Relaxed structures from a DFT study of the As vacancy at the As core of the Frank partial of vacancy type in GaAs (F-43m)

They can include metastable forms and reference structures, such as a clean host or a free molecule. Learned potentials proposed many of the starting structures, and made any amorphous part.

The defect in the dipole's cell (As307Ga308, charge +1), relaxed in r2SCAN:
615
Lattice="21.3215 -21.2769 -1.8854 20.0624 21.2769 1.9412 0 0 16.0337" pbc="T T T"
Ga 10.27 -3.603 -0.052
Ga 26.282 -11.056 0.045
As 26.288 -8.598 0.043
Ga 28.545 -7.656 0.022
Ga 7.864 -6.623 0.04
As 21.708 -5.307 0.05
As 28.519 -5.243 0.027
Ga 24.013 -4.55 0.045
As 7.905 -4.148 0.026
Ga 30.559 -3.912 0.046
Ga 3.344 -2.956 0.028
As 24.108 -2.116 0.037
Ga 29.558 -1.72 0.031
Ga 26.377 -1.24 0.024
As 3.484 -0.472 0.038
As 19.097 -18.342 0.09
Ga 21.482 -17.578 0.093
As 21.571 -15.115 0.075
Ga 23.927 -14.338 0.067
Ga 16.938 -14.091 0.077
As 23.96 -11.877 0.057
As 16.993 -11.622 0.069
Ga 19.34 -10.941 0.066
Ga 12.43 -10.385 0.075
As 19.374 -8.49 0.06
As 12.441 -7.924 0.083
Ga 21.698 -7.753 0.056
As 33.081 -7.531 0.058
Ga 14.8 -7.337 0.061
Ga 35.267 -6.297 0.068
As 14.824 -4.887 0.064
Ga 17.184 -4.307 0.058
As 35.276 -3.763 0.061
Ga 37.629 -2.862 0.062
As 17.235 -1.886 0.072
Ga 19.558 -1.164 0.06
Ga 12.612 -0.485 0.057
As 37.702 -0.363 0.051
As 12.561 1.913 0.895
As 9.606 9.803 1.934
Ga 29.711 -10.695 2.012
As 29.772 -8.222 2.033
Ga 25.151 -7.778 2.05
Ga 31.894 -6.827 2.048
As 25.154 -5.327 2.046
Ga 27.419 -4.415 2.032
As 31.892 -4.31 2.049
As 4.501 -3.823 2.031
Ga 6.889 -3.147 2.038
As 20.693 -2.013 2.049
As 27.737 -1.982 2.033
Ga 23.005 -1.252 2.046
As 7.166 -0.627 2.035
As 34.062 -0.318 2.043
Ga 4.795 0.32 2.016
Ga 31.874 0.986 2.031
As 22.997 1.177 2.035
Ga 25.309 1.946 2.03
Ga 18.515 2.113 2.04
As 4.96 2.814 1.998
As 32.155 3.472 2.02
Ga 7.352 3.634 2.015
Ga 34.538 4.032 2.023
As 25.316 4.355 2.02
As 18.55 4.542 2.028
Ga 27.659 4.929 2.018
Ga 20.847 5.314 2.02
Ga 14.516 5.408 2.037
As 7.342 6.158 1.963
As 34.646 6.523 2.012
Ga 9.594 7.27 1.954
As 27.731 7.365 2.004
As 14.072 7.71 1.983
As 20.856 7.752 1.995
Ga 30.108 7.874 2.007
Ga 23.173 8.487 1.998
Ga 16.355 8.619 1.985
As 30.126 10.335 1.998
As 23.194 10.931 1.985
As 16.307 11.043 1.969
Ga 11.688 11.238 1.957
Ga 25.533 11.614 1.989
Ga 18.62 11.874 1.975
As 25.563 14.063 1.977
As 18.634 14.325 1.964
Ga 20.974 15.107 1.97
As 21.036 17.565 1.96
As 22.672 -18.405 2.1
Ga 17.929 -17.487 2.094
As 25.103 -15.147 2.075
As 18.054 -15.005 2.081
Ga 20.414 -14.273 2.08
Ga 27.443 -14.298 2.063
As 20.472 -11.809 2.07
As 27.471 -11.803 2.053
As 13.543 -11.322 2.068
Ga 22.809 -11.046 2.064
Ga 15.893 -10.695 2.07
As 22.838 -8.588 2.058
As 15.915 -8.238 2.064
Ga 18.267 -7.61 2.063
As 8.96 -7.543 2.051
Ga 11.309 -6.936 2.056
As 18.292 -5.171 2.058
Ga 20.611 -4.45 2.055
As 11.313 -4.441 2.055
Ga 13.699 -3.992 2.056
Ga 34.05 -2.954 2.053
As 13.645 -1.548 2.062
Ga 16.067 -1.042 2.053
Ga 38.94 0.453 2.052
As 16.229 1.35 2.051
As 12.604 1.852 3.387
As 10.841 6.477 3.898
As 19.957 20.874 3.949
As 12.444 -7.913 4.036
Ga 28.53 -7.626 4.037
As 28.512 -5.222 4.04
Ga 3.345 -2.951 4.027
As 17.238 -1.881 4.033
Ga 29.554 -1.717 4.02
Ga 19.56 -1.159 4.036
As 3.491 -0.467 3.999
Ga 1.149 0.399 3.994
As 30.535 0.487 4.04
Ga 35.352 0.51 4.039
As 26.407 1.135 4.043
Ga 21.869 2.021 4.035
Ga 15 2.131 3.975
As 8.56 2.752 4.03
As 35.612 3.046 4.032
Ga 3.74 3.657 3.991
As 28.742 4.114 4.041
As 21.932 4.455 4.027
Ga 31.128 4.48 4.037
Ga 24.24 5.194 4.038
Ga 17.472 5.376 4.044
As 31.212 6.942 4.016
Ga 33.574 7.491 4.019
As 24.283 7.626 4.001
As 17.453 7.801 4.002
Ga 12.79 8.088 4.01
Ga 26.622 8.284 3.987
Ga 19.756 8.6 4.003
As 12.87 10.58 3.967
As 26.648 10.721 3.987
As 19.756 11.044 3.984
Ga 29.021 11.268 3.998
Ga 15.092 11.72 3.979
Ga 22.084 11.806 3.987
As 15.134 14.211 3.962
As 22.121 14.261 3.976
Ga 24.474 14.98 3.983
Ga 17.451 15.113 3.967
As 17.491 17.586 3.955
Ga 19.859 18.395 3.96
As 19.098 -18.341 4.102
Ga 21.483 -17.579 4.105
As 21.569 -15.116 4.089
Ga 23.923 -14.34 4.085
Ga 16.938 -14.096 4.082
As 23.956 -11.878 4.072
As 16.995 -11.626 4.071
Ga 26.274 -11.049 4.06
Ga 19.343 -10.943 4.074
Ga 12.436 -10.373 4.056
As 26.284 -8.592 4.057
As 19.378 -8.491 4.066
Ga 21.704 -7.755 4.064
As 33.073 -7.494 4.057
Ga 14.803 -7.327 4.063
Ga 7.861 -6.616 4.058
Ga 35.267 -6.277 4.069
As 21.715 -5.309 4.058
As 14.823 -4.876 4.056
Ga 24.021 -4.553 4.055
Ga 17.185 -4.302 4.056
As 7.901 -4.137 4.061
Ga 30.56 -3.905 4.052
As 35.275 -3.749 4.058
Ga 37.629 -2.855 4.068
As 24.113 -2.119 4.053
Ga 26.384 -1.249 4.05
Ga 12.631 -0.541 4.1
As 37.702 -0.358 4.055
Ga 8.281 0.189 4.139
As 19.563 1.273 4.062
As 15.185 4.515 4.118
Ga 10.266 -3.6 4.158
Ga 10.903 3.731 4.331
As 10.342 -1.168 4.802
Ga 28.618 1.822 4.797
Ga 9.553 7.37 5.801
As 7.329 6.191 5.944
As 9.574 9.887 5.884
Ga 11.674 11.287 5.942
Ga 29.702 -10.677 6.005
As 29.772 -8.206 6.037
As 4.469 -3.832 6.038
As 13.834 -1.495 6.047
Ga 4.656 0.357 6.026
Ga 31.933 0.866 6.041
As 22.948 1.164 6.038
Ga 25.232 1.904 6.034
Ga 18.398 2.116 6.047
As 4.938 2.837 5.999
As 32.154 3.41 6.029
Ga 7.345 3.665 6.022
Ga 34.525 4.024 6.034
As 25.356 4.336 6.023
Ga 27.683 5.062 6.022
Ga 20.837 5.303 6.032
As 34.646 6.516 6.025
As 14.017 7.515 6.007
As 27.717 7.461 6.011
As 20.873 7.743 6.002
Ga 30.111 7.892 6.013
Ga 16.268 8.524 6.006
Ga 23.186 8.49 6.005
As 30.134 10.35 6.005
As 23.198 10.931 5.993
As 16.284 10.978 5.983
Ga 25.541 11.598 5.997
Ga 18.594 11.847 5.985
As 25.566 14.054 5.989
As 18.624 14.307 5.972
Ga 20.967 15.1 5.976
As 21.036 17.562 5.964
As 22.677 -18.402 6.115
Ga 17.928 -17.484 6.103
As 25.117 -15.143 6.092
As 18.052 -15.002 6.092
Ga 20.412 -14.271 6.092
Ga 27.466 -14.298 6.078
As 20.472 -11.807 6.081
As 27.473 -11.801 6.066
As 13.533 -11.302 6.073
Ga 22.809 -11.043 6.078
Ga 15.891 -10.707 6.071
As 22.841 -8.585 6.071
As 15.914 -8.256 6.057
Ga 25.155 -7.774 6.067
As 8.973 -7.557 6.056
Ga 18.263 -7.615 6.066
Ga 11.355 -7.065 6.066
Ga 31.891 -6.806 6.055
As 25.158 -5.324 6.062
As 18.286 -5.178 6.058
As 11.401 -4.63 6.064
Ga 20.604 -4.455 6.058
Ga 27.428 -4.42 6.058
As 31.89 -4.291 6.061
Ga 13.728 -3.955 6.054
Ga 6.833 -3.13 6.053
Ga 34.065 -2.963 6.063
As 20.661 -2.02 6.05
As 27.757 -1.986 6.053
Ga 22.979 -1.264 6.051
Ga 16.196 -1.017 6.055
As 6.928 -0.585 6.061
As 34.123 -0.345 6.052
Ga 38.949 0.454 6.06
As 16.06 1.387 6.073
As 18.535 4.541 6.059
Ga 13.907 5.093 6.133
As 12.091 3.473 6.405
As 10.376 -1.159 7.33
Ga 28.618 1.821 7.271
As 10.66 6.909 7.883
As 14.834 -4.923 8.037
As 7.906 -4.152 8.034
Ga 10.266 -3.593 7.968
Ga 3.345 -2.948 8.043
Ga 26.38 -1.246 8.044
Ga 8.33 0.244 7.952
Ga 1.148 0.402 8.033
As 30.533 0.488 8.039
As 26.406 1.137 8.03
As 19.573 1.263 8.027
Ga 21.875 2.016 8.042
As 8.586 2.861 8.028
As 35.612 3.044 8.04
Ga 3.748 3.661 8.005
As 28.742 4.118 8.008
As 21.943 4.451 8.028
Ga 31.128 4.481 8.016
Ga 24.247 5.192 8.009
As 31.211 6.943 8.016
Ga 33.57 7.505 8.022
As 24.282 7.623 8.013
As 17.468 7.784 7.996
Ga 12.808 8.201 7.976
Ga 26.62 8.28 8.032
Ga 19.762 8.593 7.999
As 12.866 10.657 7.957
As 26.644 10.715 8.012
As 19.757 11.038 7.988
Ga 29.015 11.261 8.008
Ga 15.102 11.752 7.975
Ga 22.082 11.802 7.994
As 15.136 14.237 7.965
As 22.114 14.256 7.983
Ga 24.463 14.973 7.986
Ga 17.456 15.126 7.972
As 17.496 17.597 7.961
Ga 19.869 18.404 7.966
As 19.984 20.882 7.955
As 19.097 -18.34 8.111
Ga 21.482 -17.575 8.114
As 21.574 -15.112 8.099
Ga 23.931 -14.335 8.096
Ga 16.938 -14.088 8.094
As 23.963 -11.874 8.085
As 16.992 -11.618 8.083
Ga 26.284 -11.046 8.078
Ga 19.34 -10.939 8.083
Ga 12.428 -10.387 8.088
As 26.293 -8.592 8.074
As 19.373 -8.487 8.074
As 12.44 -7.928 8.095
Ga 21.699 -7.751 8.073
Ga 28.554 -7.656 8.072
As 33.065 -7.47 8.071
Ga 14.806 -7.361 8.055
Ga 7.861 -6.625 8.053
Ga 35.267 -6.271 8.082
As 21.709 -5.305 8.065
As 28.527 -5.243 8.065
Ga 24.015 -4.549 8.063
Ga 17.186 -4.317 8.062
Ga 30.564 -3.907 8.074
As 35.275 -3.744 8.077
Ga 37.631 -2.854 8.078
As 24.108 -2.115 8.054
As 17.243 -1.898 8.071
Ga 29.556 -1.719 8.057
Ga 19.562 -1.168 8.066
Ga 12.723 -0.619 8.055
As 3.488 -0.463 8.051
As 37.703 -0.357 8.068
Ga 35.353 0.51 8.065
As 15.169 4.495 8.113
Ga 17.427 5.358 8.072
Ga 15.004 2.093 8.193
Ga 10.718 4.434 8.164
As 12.647 1.707 8.776
Ga 9.457 7.556 9.871
As 9.53 10.007 9.939
As 4.497 -3.828 10.044
Ga 6.883 -3.158 10.038
As 13.714 -1.725 10.049
As 7.159 -0.643 10.016
Ga 4.797 0.323 10.03
Ga 31.874 0.987 10.047
Ga 25.308 1.944 10.044
As 4.955 2.822 10.02
As 32.155 3.474 10.037
Ga 7.355 3.617 10.013
Ga 34.538 4.033 10.041
As 25.317 4.354 10.033
As 18.579 4.522 10.04
Ga 27.66 4.927 10.033
Ga 20.862 5.309 10.033
As 7.342 6.183 9.978
As 34.646 6.524 10.029
As 27.73 7.363 10.021
As 14.102 7.654 9.954
As 20.863 7.747 10.013
Ga 30.107 7.871 10.023
Ga 23.176 8.486 10.015
Ga 16.345 8.591 9.986
As 30.125 10.331 10.013
As 23.194 10.93 10.001
As 16.31 11.028 9.979
Ga 11.677 11.322 9.953
Ga 25.533 11.613 10.005
Ga 18.616 11.87 9.988
As 25.561 14.062 9.992
As 18.635 14.324 9.978
Ga 20.975 15.109 9.985
As 21.038 17.568 9.976
As 22.672 -18.406 10.121
Ga 17.927 -17.485 10.113
As 25.118 -15.15 10.103
As 18.052 -15.002 10.1
Ga 20.412 -14.271 10.101
Ga 27.466 -14.304 10.087
As 20.47 -11.806 10.089
As 27.474 -11.81 10.092
As 13.542 -11.322 10.083
Ga 22.807 -11.043 10.087
Ga 15.891 -10.694 10.086
Ga 29.716 -10.715 10.114
As 22.836 -8.585 10.078
As 15.91 -8.237 10.08
As 29.78 -8.237 10.101
Ga 25.15 -7.775 10.076
As 8.954 -7.556 10.063
Ga 18.262 -7.61 10.078
Ga 11.302 -6.949 10.07
Ga 31.895 -6.827 10.093
As 25.153 -5.325 10.069
As 18.287 -5.172 10.073
As 11.316 -4.463 10.068
Ga 20.605 -4.449 10.069
Ga 27.422 -4.421 10.066
As 31.894 -4.31 10.08
Ga 13.728 -4.115 10.06
Ga 34.05 -2.951 10.077
As 20.686 -2.011 10.065
As 27.738 -1.986 10.06
Ga 22.999 -1.252 10.06
Ga 16.091 -1.085 10.072
As 34.062 -0.316 10.062
Ga 38.94 0.455 10.07
As 22.995 1.176 10.051
As 16.283 1.303 10.079
Ga 18.545 2.094 10.06
Ga 14.03 5.263 10.11
As 11.603 4.766 10.505
As 12.759 1.486 11.254
As 10.856 6.836 11.729
Ga 12.881 8.271 11.921
Ga 3.342 -2.959 12.04
Ga 29.558 -1.721 12.04
As 3.485 -0.475 12.007
Ga 1.147 0.398 12.011
Ga 15.039 2.112 11.987
As 8.537 2.603 12.026
Ga 3.742 3.653 12.012
As 15.227 4.5 12.045
As 21.946 4.451 12.041
Ga 17.478 5.359 12.03
As 31.211 6.941 12.033
Ga 33.573 7.49 12.035
As 24.282 7.624 12.02
As 17.454 7.785 12.004
Ga 26.62 8.281 12.005
Ga 19.752 8.594 12.016
As 12.887 10.698 11.96
As 26.645 10.716 12.003
As 19.753 11.039 11.998
Ga 29.017 11.259 12.013
Ga 15.125 11.766 11.98
Ga 22.081 11.802 12.003
As 15.144 14.241 11.973
As 22.118 14.258 11.991
Ga 24.47 14.975 11.998
Ga 17.461 15.127 11.98
As 17.495 17.595 11.97
Ga 19.862 18.4 11.975
As 19.958 20.878 11.963
As 19.097 -18.343 12.119
Ga 21.482 -17.581 12.124
As 21.571 -15.117 12.107
Ga 23.928 -14.343 12.104
Ga 16.935 -14.092 12.101
As 23.957 -11.879 12.093
As 16.989 -11.621 12.092
Ga 26.276 -11.054 12.092
Ga 19.337 -10.939 12.091
Ga 12.434 -10.378 12.073
As 26.284 -8.596 12.083
As 19.37 -8.488 12.084
As 12.442 -7.921 12.053
Ga 21.696 -7.751 12.08
Ga 28.536 -7.642 12.092
As 33.081 -7.521 12.091
Ga 14.804 -7.346 12.099
Ga 7.855 -6.629 12.068
Ga 35.269 -6.286 12.092
As 21.706 -5.305 12.075
As 28.516 -5.234 12.078
As 14.826 -4.904 12.104
Ga 24.011 -4.549 12.071
Ga 17.183 -4.317 12.083
As 7.893 -4.155 12.066
Ga 30.561 -3.911 12.084
As 35.276 -3.755 12.078
Ga 37.63 -2.857 12.086
As 24.104 -2.115 12.07
As 17.242 -1.899 12.069
Ga 19.56 -1.166 12.063
Ga 26.376 -1.245 12.063
Ga 12.704 -0.775 12.092
As 37.701 -0.359 12.073
Ga 8.227 0.104 12.139
As 30.536 0.486 12.056
Ga 35.352 0.509 12.058
As 26.403 1.138 12.061
As 19.571 1.265 12.094
Ga 21.875 2.017 12.059
Ga 11.005 3.033 12.067
As 35.611 3.046 12.05
As 28.741 4.112 12.058
Ga 31.127 4.48 12.054
Ga 24.249 5.192 12.054
Ga 10.259 -3.627 12.173
As 10.344 -1.199 12.797
Ga 28.618 1.819 12.814
As 13.997 7.53 13.947
As 9.649 9.724 13.933
Ga 4.641 0.332 14.038
As 4.948 2.81 14.014
As 32.153 3.409 14.046
Ga 7.371 3.588 14.013
As 25.355 4.337 14.044
As 18.562 4.535 14.043
Ga 13.911 5.104 13.971
Ga 27.683 5.061 14.041
Ga 20.856 5.301 14.044
As 7.363 6.113 13.956
As 34.643 6.517 14.043
Ga 9.655 7.13 13.965
As 27.716 7.46 14.029
As 20.867 7.742 14.019
Ga 30.11 7.891 14.031
Ga 16.262 8.522 13.995
Ga 23.181 8.487 14.022
As 30.131 10.347 14.022
As 23.193 10.928 14.009
As 16.282 10.977 13.988
Ga 11.69 11.248 13.985
Ga 25.537 11.592 14.013
Ga 18.593 11.845 13.998
As 25.56 14.045 14.005
As 18.623 14.305 13.987
Ga 20.965 15.097 13.991
As 21.033 17.559 13.98
As 22.681 -18.408 14.13
Ga 17.926 -17.486 14.119
As 25.13 -15.154 14.103
As 18.049 -15.003 14.107
Ga 20.409 -14.271 14.106
Ga 27.489 -14.327 14.089
As 20.467 -11.807 14.096
As 27.492 -11.831 14.079
As 13.532 -11.301 14.092
Ga 22.803 -11.042 14.092
Ga 29.766 -10.795 14.056
Ga 15.889 -10.705 14.099
As 22.833 -8.584 14.085
As 15.911 -8.253 14.098
As 29.798 -8.293 14.065
Ga 25.146 -7.771 14.08
As 8.97 -7.558 14.074
Ga 18.26 -7.615 14.091
Ga 11.354 -7.075 14.084
Ga 31.896 -6.846 14.089
As 25.151 -5.32 14.075
As 18.283 -5.179 14.088
As 11.402 -4.643 14.083
Ga 20.6 -4.455 14.081
Ga 27.416 -4.405 14.071
As 31.896 -4.322 14.083
Ga 13.727 -3.958 14.107
As 4.455 -3.85 14.054
Ga 6.819 -3.172 14.065
Ga 34.066 -2.976 14.084
As 20.658 -2.02 14.079
As 27.753 -1.974 14.065
As 13.823 -1.494 14.141
Ga 22.975 -1.263 14.071
Ga 16.191 -1.023 14.084
As 6.896 -0.648 14.07
As 34.122 -0.352 14.07
Ga 38.947 0.451 14.079
Ga 31.935 0.865 14.057
As 22.949 1.165 14.064
As 16.047 1.381 14.107
Ga 25.231 1.906 14.055
Ga 18.393 2.111 14.077
As 12.271 3.294 14.071
Ga 34.524 4.024 14.052
As 10.345 -1.168 15.325
Ga 28.619 1.823 15.288
Ga 10.851 3.801 15.888
Ga 8.28 0.163 15.962
As 26.407 1.142 16.048
As 8.552 2.738 16.048
Ga 3.756 3.65 16.017
As 28.742 4.119 16.027
As 15.193 4.533 15.988
Ga 31.129 4.482 16.034
Ga 24.245 5.192 16.032
Ga 17.482 5.377 16.04
As 10.837 6.464 16.038
As 31.211 6.944 16.035
Ga 33.569 7.505 16.041
As 24.279 7.624 16.031
As 17.448 7.8 16.008
Ga 12.818 8.082 15.969
Ga 26.619 8.279 16.05
Ga 19.753 8.597 16.014
As 12.87 10.574 15.987
As 26.642 10.714 16.029
As 19.752 11.039 16.005
Ga 29.013 11.26 16.025
Ga 15.094 11.723 15.987
Ga 22.079 11.797 16.01
As 15.134 14.215 15.982
As 22.107 14.249 16
Ga 24.455 14.959 16.002
Ga 17.453 15.116 15.988
As 17.495 17.589 15.978
Ga 19.867 18.399 15.983
As 19.982 20.877 15.972
Ga 1.145 0.396 16.051
As 30.534 0.487 16.055
Ga 35.352 0.506 16.081
As 19.565 1.268 16.057
Ga 21.871 2.019 16.066
As 35.611 3.042 16.056
As 21.939 4.453 16.053
Ga 14.95 2.156 16.198
